1. La4Pt3Ag (space group Pmm2), Mg substituting for Ag, 1 in 4: HSE06 ΔE_sub 0.63 eV
2. β-SO3 (space group P21/c): vdW-DF-cx computed maximum gap around the Fermi energy 5.892 eV, computed highest occupied to lowest unoccupied eigenvalue gap 5.892 eV
3. In10Sn4Bi (space group I4/m, #87), neutral native Bi interstitial, 30-atom host supercell, chemical potentials taken from the elemental phases: BEEF-vdW (remark: doubtful: it includes the strain energy of another functional's geometry) E_f -1.13 eV
4. SrInSn4 (010) surface (space group Immm, #71), 14.0 Å thick: PBEsol surface energy σ 0.72 J/m²
5. AuAgS4 (space group P2/c), Se substituting for S (site 1 of 2), 1 in 16: PBEsol ΔE_sub 0.04 eV
6. Y2Sb (010) surface (space group Pnma, #62), 8.6 Å thick: SevenNet-l3i5 (machine-learned potential) surface energy σ 0.71 J/m²
7. Pd2Si (space group P31m, #157), Ni on the Pd site (4-fold site), site fraction 1/18: r²SCAN N(E) within ~0.4 eV of E_F 0.220 states/eV per atom
8. Ti3NbC2N2 (space group Pm, #6), neutral Ti vacancy (site 2 of 4), 32-atom supercell: r²SCAN average outward displacement of the defect's nearest neighbors 0.088 Å, max. displacement of host atoms 0.117 Å
9. MgAg2SnTe4 (space group I-4, #82), Cd on the Ag site (site 2 of 2), site fraction 1/8: BLYP (remark: doubtful: it includes the strain energy of another functional's geometry) ΔE_sub -0.58 eV
10. Pb3SnS4 (010) surface (space group P2_1/m, #11), 6.2 Å thick: PBEsol ionisation energy 4.27 eV
11. YMnFeGe2 (100) surface (space group I-4m2, #119), 3.9 Å thick: HSE06 net magnetization 1.27 μ_B/atom
12. BaAg6In6 (space group C2/m, #12), neutral antisite Ba on the In sublattice (site 3 of 3), 26-atom supercell: HSE06 N(E) within ~0.4 eV of E_F 0.301 states/eV per atom
13. Sc4RuAg (space group P4/mmm): HSE06 N(E) within ~0.4 eV of E_F 0.596 states/eV per atom
14. Ce2O2S (11-20) surface (space group P-3m1, #164), 5.9 Å thick: HSE06 (remark: doubtful) computed band gap E_g 1.21 eV
15. KAuC2 (space group P4/mmm, #123), Cd on the Au site, site fraction 1/8: r²SCAN (remark: doubtful) ΔE_sub 1.45 eV
16. stannite-type Cu2ZnSiTe4, Re on the Cu site, site fraction 1/10: vdW-DF (remark: doubtful: the moment doesn't fit the electron count, so bands are partly filled on this k-mesh) total magnetic moment per cell 1.5 Bohr magnetons, largest local spin magnetic moment μ_spin 0.837 Bohr magnetons
17. In4SbSe3 (100) surface (space group I4/mmm, #139), 8.8 Å thick: r²SCAN average nearest-neighbor distance ⟨d_NN⟩ 2.891 Å, film thickness (nucleus to nucleus) 6.415 Å, minimum nearest-neighbour distance 2.839 Å
18. Pt2NiCu5 (space group Pbam), neutral Pt-on-Ni antisite, 32-atom cell: HSE06 N(E) within ~0.4 eV of E_F 0.349 states/eV per atom
19. half-Heusler LiGaSi (110) surface, 16.4 Å thick: HISS (remark: doubtful: the gap is so narrow that the bands may be crossed or inverted) computed band gap E_g 0.12 eV
20. RbAu3Si (space group R3m): PBEsol lattice constant a 6.783 Å, unit cell dimension c 8.542 Å, ρ 10.31 g/cc, average nearest-neighbor distance ⟨d_NN⟩ 2.618 Å, minimum nearest-neighbour distance 2.420 Å
21. Ca3Mg4La (space group P4/mmm, #123), neutral native Ca interstitial, 32-atom supercell: r²SCAN N(E) within ~0.4 eV of E_F 0.795 states/eV per atom
22. KFeF3 (space group Pm-3m), O substituting for F, 8.33% O: r²SCAN lattice constant a 4.076 Å, average distance from the dopant site to its 2 nearest neighbors 1.870 Å, lattice volume change on a per-atom basis -1.069 %
23. TaNiGe (001) surface (space group Pnma, #62), 14.2 Å thick: optB86b-vdW E_vac − E_F 4.44 eV
24. Mg2TiIr5B2 (space group P4/mbm, #127), Ag on the Ir site (4-fold site), site fraction 1/20: HSE06 N(E) within ~0.4 eV of E_F 0.143 states/eV per atom